{"formula": "pyrochlore mercury pyroantimonate", "case": "neutral V_Sb center, 44-atom supercell", "xc": "r2SCAN meta-GGA", "average outward relaxation of the first-neighbor shell around the defect [Å]": 0.409, "largest displacement of a host atom [Å]": 0.689}
{"formula": "Ta4Cr9", "sg": "R-3m, No. 166", "case": "neutral V_Ta center (16-fold site), 52-atom supercell", "xc": "r2SCAN meta-GGA", "average outward relaxation of the first-neighbor shell around the defect [Å]": -0.036, "largest displacement of a host atom [Å]": 0.077}
{"formula": "PtNi3O6", "sg": "R3, No. 146", "case": "neutral Pt_Ni center (site 2 of 3), 40-atom supercell", "xc": "r2SCAN meta-GGA", "average outward relaxation of the first-neighbor shell around the defect [Å]": 0.011, "largest displacement of a host atom [Å]": 0.215}
{"formula": "MgZn5SSe5", "sg": "Pm, No. 6", "case": "neutral V_Se center (site 2 of 5), 24-atom supercell", "xc": "DFT (PBEsol)", "average outward relaxation of the first-neighbor shell around the defect [Å]": -0.216, "largest displacement of a host atom [Å]": 0.644}
{"formula": "Au3Ag2In", "sg": "Pmmn, No. 59", "case": "neutral In_Ag center, 24-atom supercell", "xc": "r2SCAN meta-GGA", "average outward relaxation of the first-neighbor shell around the defect [Å]": 0.024, "largest displacement of a host atom [Å]": 0.096}
{"formula": "SrAu4Sb", "sg": "F-43m, No. 216", "case": "neutral V_Sr center, 24-atom supercell", "xc": "r2SCAN meta-GGA", "average outward relaxation of the first-neighbor shell around the defect [Å]": -0.146, "largest displacement of a host atom [Å]": 0.403}
{"formula": "Fe3Pd13", "sg": "Amm2, No. 38", "case": "neutral V_Pd center (site 5 of 7), 32-atom supercell", "xc": "r2SCAN meta-GGA", "average outward relaxation of the first-neighbor shell around the defect [Å]": -0.050, "largest displacement of a host atom [Å]": 0.178}
{"formula": "MgHg2Zn3Te6", "sg": "P3m1, No. 156", "case": "neutral V_Zn center (site 3 of 3), 48-atom supercell", "xc": "r2SCAN meta-GGA", "average outward relaxation of the first-neighbor shell around the defect [Å]": -0.119, "largest displacement of a host atom [Å]": 0.362}
{"formula": "ZrPd2", "sg": "I4/mmm, No. 139", "case": "neutral Zr_Pd center, 27-atom supercell", "xc": "r2SCAN meta-GGA", "average outward relaxation of the first-neighbor shell around the defect [Å]": 0.059, "largest displacement of a host atom [Å]": 0.370}
{"formula": "MgTiPd", "sg": "P4/nmm, No. 129", "case": "neutral Pd_Ti center, 54-atom supercell", "xc": "r2SCAN meta-GGA", "average outward relaxation of the first-neighbor shell around the defect [Å]": 0.016, "largest displacement of a host atom [Å]": 0.188}
{"formula": "Ga6Al2P3As5", "sg": "Pm, No. 6", "case": "neutral V_P center (site 2 of 3), 32-atom supercell", "xc": "r2SCAN meta-GGA", "average outward relaxation of the first-neighbor shell around the defect [Å]": -0.126, "largest displacement of a host atom [Å]": 0.562}
{"formula": "Ca2Pt4ZnSi3", "sg": "P-4m2, No. 115", "case": "neutral V_Pt center (site 2 of 3), 40-atom supercell", "xc": "r2SCAN meta-GGA", "average outward relaxation of the first-neighbor shell around the defect [Å]": -0.040, "largest displacement of a host atom [Å]": 0.093}
{"formula": "Ta7Ir", "sg": "Pm-3", "case": "neutral Ta-on-Ir antisite, 32-atom cell", "xc": "r2SCAN meta-GGA", "average outward relaxation of the first-neighbor shell around the defect [Å]": 0.041, "largest displacement of a host atom [Å]": 0.041}
{"formula": "Sr3CaFe4O12", "sg": "Amm2, No. 38", "case": "neutral V_Sr center (site 3 of 3), 40-atom supercell", "xc": "r2SCAN meta-GGA", "average outward relaxation of the first-neighbor shell around the defect [Å]": 0.051, "largest displacement of a host atom [Å]": 0.075}
{"formula": "Al6AsSb5", "sg": "Pmm2, No. 25", "case": "neutral As_Al center (site 4 of 4), 48-atom supercell", "xc": "r2SCAN meta-GGA", "average outward relaxation of the first-neighbor shell around the defect [Å]": 0.123, "largest displacement of a host atom [Å]": 0.246}
{"formula": "Hf2ZrS4Te2", "sg": "P3m1, No. 156", "case": "neutral Hf_Zr center, 36-atom supercell", "xc": "r²SCAN+D3(BJ)", "average outward relaxation of the first-neighbor shell around the defect [Å]": -0.035, "largest displacement of a host atom [Å]": 0.035}